Calculated properties

When the (110) surface of B2 CoFe (Pm-3m) (7.9 Å film) is calculated with DFT-LDA, the density of states within about 0.2 eV of the Fermi energy is 0.759 states/eV per atom, the spin polarization near the Fermi level is -55.19 % and the max. atomic spin moment ms is 2.821 Bohr magnetons. We ran GGA-PBE on the (0001) surface of Fe3Ni2 (R-3m) (8.2 Å film) and found that its density of states within about 0.2 eV of the Fermi energy is 1.388 states/eV per atom, its spin polarization near the Fermi level is -67.46 % and its max. atomic spin moment ms is 3.030 Bohr magnetons. We ran GGA-PBEsol on a (10-10) film of NbN (about 10 Å thick, with Hf for the outermost Nb) and found that its density of states within about 0.2 eV of the Fermi energy is 0.345 states/eV per atom. We ran optB86b-vdW on Ti3MoN2 (Imm2) and found that its density of states within about 0.2 eV of the Fermi energy is 0.727 states/eV per atom. We ran GGA-PBEsol on the Ag2Al5 (11-20) surface (R-3m) (4.3 Å film) (remark: doubtful: the cells may differ in a second way, such as a distortion that only some of them made, so their differences needn't come from the stated change) and found that its density of states within about 0.2 eV of the Fermi energy is 0.337 states/eV per atom. We ran GGA-PBEsol on the RuNiCu3 (110) surface (I4mm) (5.3 Å film) and found that its density of states within about 0.2 eV of the Fermi energy is 1.206 states/eV per atom. We ran GGA-PBEsol on the (100) surface of orthorhombic OsB2 (Pmmn) (7.2 Å film) and found that its density of states within about 0.2 eV of the Fermi energy is 0.321 states/eV per atom. When the RuNiGe2 (001) surface (P2_1) (9.5 Å film) is calculated with GGA-PBE, the density of states within about 0.2 eV of the Fermi energy is 0.590 states/eV per atom. When L10 PdPt (P4/mmm) is calculated with rev-vdW-DF2, the density of states within about 0.2 eV of the Fermi energy is 1.913 states/eV per atom and the mean magnitude of the group velocity on the Fermi surface is 3.221 10⁵ m/s. We ran r2SCAN+SOC on ThSbTe (P4/nmm) and found that its density of states within about 0.2 eV of the Fermi energy is 0.416 states/eV per atom. When TaVN2 (P-6m2) is calculated with r²SCAN (remark: doubtful), the density of states within about 0.2 eV of the Fermi energy is 0.061 states/eV per atom. When the SrAl4 (100) surface (I4/mmm) (8.8 Å film) is calculated with DFT-LDA, the density of states within about 0.2 eV of the Fermi energy is 0.418 states/eV per atom.